Calculations on AlMo4W [C2/m] with r2SCAN yield an average Bader charge of W of -0.15 e, an average Bader charge of Mo of -0.19 e and an average Bader charge of Al of 0.90 e.

With r²SCAN+rVV10, we obtain for Rb2KSnBr5 [Cmc21] an average Bader charge of Rb of 0.86 e, an average Bader charge of K of 0.84 e, an average Bader charge of Sn of 1.16 e and an average Bader charge of Br of -0.74 e.

Calculations on Pb3Y5 [P63/mcm] with r2SCAN yield an average Bader charge of Y of 1.34 e and an average Bader charge of Pb of -2.23 e.

Calculations on MnNiBi2O6 [R3] with r²SCAN+U yield an average Bader charge of Bi of 1.97 e, an average Bader charge of Ni of 1.36 e, an average Bader charge of Mn of 1.98 e and an average Bader charge of O of -1.21 e.

Calculations on Al4Sr10Si6O [Immm] with r2SCAN yield an average Bader charge of Sr of 1.36 e, an average Bader charge of Al of 0.53 e, an average Bader charge of Si of -2.36 e and an average Bader charge of O of -1.54 e.

With r2SCAN, we obtain for Ce3Cd2As6 [P-1] an average Bader charge of Ce of 1.60 e, an average Bader charge of Cd of 0.41 e and an average Bader charge of As of -0.94 e.

With r²SCAN+rVV10, we obtain for MnKAs [P4/nmm] an average Bader charge of K of 0.73 e, an average Bader charge of Mn of 0.79 e and an average Bader charge of As of -1.53 e.

With r²SCAN+rVV10, we obtain for Bi2YSr [R-3m] an average Bader charge of Sr of 1.38 e, an average Bader charge of Y of 1.67 e and an average Bader charge of Bi of -1.53 e.

With r²SCAN+U, we obtain for Pu3CaRb4O8 [R-3m] an average Bader charge of Rb of 0.80 e, an average Bader charge of Ca of 1.56 e, an average Bader charge of Pu of 2.13 e and an average Bader charge of O of -1.40 e.

With r2SCAN, we obtain for Al3Ir2NiTiSc2 [Amm2] an average Bader charge of Sc of 1.56 e, an average Bader charge of Ti of 1.47 e, an average Bader charge of Ni of -3.05 e, an average Bader charge of Ir of -2.79 e and an average Bader charge of Al of 1.35 e.

Calculations on C6H6N2S [P21/c] with r²SCAN+rVV10 yield an average Bader charge of C of 0.22 e, an average Bader charge of H of 0.22 e, an average Bader charge of N of -1.30 e and an average Bader charge of S of -0.02 e.

With r2SCAN, we obtain for NiNbTi2 [P4/mmm] an average Bader charge of Ti of 1.05 e, an average Bader charge of Nb of -0.70 e and an average Bader charge of Ni of -1.39 e.

With r2SCAN, we obtain for Mn5B2As [I4/mcm] an average Bader charge of Mn of 0.56 e, an average Bader charge of B of -0.87 e and an average Bader charge of As of -1.06 e.

With r2SCAN, we obtain for Mo5W2V5 [C2/m] an average Bader charge of V of 0.62 e, an average Bader charge of W of -0.68 e and an average Bader charge of Mo of -0.35 e.

Calculations on CrMo3B4 [Imm2] with r2SCAN yield an average Bader charge of Mo of 0.73 e, an average Bader charge of Cr of 0.91 e and an average Bader charge of B of -0.77 e.

Calculations on Fe4VTa [F-43m] with r2SCAN yield an average Bader charge of Ta of 0.89 e, an average Bader charge of V of 0.94 e and an average Bader charge of Fe of -0.46 e.

Calculations on Ti12CuAl3 [P4/mmm] with r2SCAN yield an average Bader charge of Ti of 0.49 e, an average Bader charge of Cu of -1.78 e and an average Bader charge of Al of -1.36 e.

With r²SCAN+rVV10, we obtain for C16H12CoN2O4 [Cc] an average Bader charge of N of -1.35 e, an average Bader charge of H of 0.10 e, an average Bader charge of Co of 1.34 e, an average Bader charge of C of 0.32 e and an average Bader charge of O of -1.25 e.

Calculations on Sn4PtRh2 [R-3m] with r2SCAN yield an average Bader charge of Rh of -0.81 e, an average Bader charge of Pt of -0.99 e and an average Bader charge of Sn of 0.65 e.

Calculations on Ru3MoNb4 [Pmmm] with r2SCAN yield an average Bader charge of Nb of 1.03 e, an average Bader charge of Mo of -0.52 e and an average Bader charge of Ru of -1.20 e.

Calculations on NiAs-type LaI with r²SCAN+rVV10 yield an average Bader charge of La of 0.88 e and an average Bader charge of I of -0.88 e.

Calculations on La2NiRh4Sn3 [P-4m2] with r2SCAN yield an average Bader charge of La of 1.60 e, an average Bader charge of Ni of -0.11 e, an average Bader charge of Rh of -0.93 e and an average Bader charge of Sn of 0.21 e.

With r²SCAN+U, we obtain for V3CoO8 [P1] an average Bader charge of Co of 1.50 e, an average Bader charge of V of 2.28 e and an average Bader charge of O of -1.04 e.

With r2SCAN, we obtain for AgKO [I4/mmm] an average Bader charge of K of 0.82 e, an average Bader charge of Ag of 0.33 e and an average Bader charge of O of -1.15 e.